With r²SCAN, we obtain for monoclinic CaCuZnMnSe4 in Cm, no. 8 a crystal density of 4.85 g/cm3, a ΔE vs. competing phases of 34 meV/atom, a cohesive energy of 3.65 eV per atom and an electronic DOS g(E$_F$) of 0.13 per eV per atom.
With r²SCAN, we obtain for hexagonal VGe$_2$ in P6$_2$22 a crystal density of 7.52 g/cm3, a ΔE vs. competing phases of 95 meV/atom, a cohesive energy of 4.27 eV per atom and an electronic DOS g(E$_F$) of 0.38 per eV per atom.
Calculations on Mn4Ni3Al in Imm2 with r²SCAN yield a crystal density of 7.07 g/cm3, a ΔE vs. competing phases of 60 meV/atom, a cohesive energy of 4.07 eV per atom and an electronic DOS g(E$_F$) of 0.37 per eV per atom.
With r²SCAN, we obtain for monoclinic BaSrCu$_2$S$_3$ in C2 a crystal density of 4.69 g/cm3, a ΔE vs. competing phases of 42 meV/atom and a cohesive energy of 4.40 eV per atom.
With r²SCAN, we obtain for orthorhombic ZrVZn in Pmma a crystal density of 6.87 g/cm3, a ΔE vs. competing phases of 43 meV/atom, a cohesive energy of 4.12 eV per atom and an electronic DOS g(E$_F$) of 0.48 per eV per atom.
Calculations on hexagonal Ti$_2$Zn$_3$Si in P6$_3$/mmc with r²SCAN yield a crystal density of 6.16 g/cm3, a ΔE vs. competing phases of 107 meV/atom, a cohesive energy of 3.40 eV per atom and an electronic DOS g(E$_F$) of 0.54 per eV per atom.
Calculations on rhombohedral ScVO$_3$ in R$\bar{3}$ with r²SCAN yield a crystal density of 4.40 g/cm3, a ΔE vs. competing phases of 57 meV/atom and a cohesive energy of 6.64 eV per atom.
With r2SCAN+U, we obtain for monoclinic Fe$_2$VO$_5$ in C2/c a crystal density of 4.10 g/cm3 and a ΔE vs. competing phases of 52 meV/atom.
With r2SCAN+rVV10, we obtain for orthorhombic TiVO$_4$(NO$_3$) in Imm2 a crystal density of 2.85 g/cm3, a ΔE vs. competing phases of 26 meV/atom and a cohesive energy of 5.41 eV per atom.
Calculations on orthorhombic Ag$_2$AlSn$_3$Ge$_3$ in Pmma with r²SCAN yield a crystal density of 6.17 g/cm3, a ΔE vs. competing phases of 60 meV/atom, a cohesive energy of 3.38 eV per atom and an electronic DOS g(E$_F$) of 0.14 per eV per atom.
Calculations on tetragonal Sr$_2$La$_3$Ti$_2$V$_2$N$_{10}$ in I4/mmm with r²SCAN yield a crystal density of 5.77 g/cm3, a ΔE vs. competing phases of 7 meV/atom, a cohesive energy of 5.87 eV per atom and an electronic DOS g(E$_F$) of 0.09 per eV per atom.
Calculations on orthorhombic CuCdSi$_3$As$_5$ in Pca2$_1$ with r2SCAN+rVV10 yield a crystal density of 4.87 g/cm3, a ΔE vs. competing phases of 16 meV/atom and a cohesive energy of 3.64 eV per atom.
With r²SCAN, we obtain for orthorhombic WBC in Pnma a crystal density of 12.78 g/cm3, a ΔE vs. competing phases of 329 meV/atom, a cohesive energy of 7.18 eV per atom and an electronic DOS g(E$_F$) of 0.25 per eV per atom.
With r²SCAN, we obtain for Mo2Mn4Zn3Ga2Al2B2 in Cmmm a crystal density of 6.90 g/cm3, a ΔE vs. competing phases of 77 meV/atom, a cohesive energy of 3.82 eV per atom and an electronic DOS g(E$_F$) of 0.40 per eV per atom.
Calculations on monoclinic SnCF$_8$ in P2$_1$/c with r2SCAN+rVV10 yield a crystal density of 3.69 g/cm3, a ΔE vs. competing phases of 11 meV/atom and a cohesive energy of 4.17 eV per atom.
Calculations on monoclinic ScHf$_3$N$_5$ in Cm (spin-restricted) with r²SCAN yield a crystal density of 9.36 g/cm3 and a cohesive energy of 7.16 eV per atom.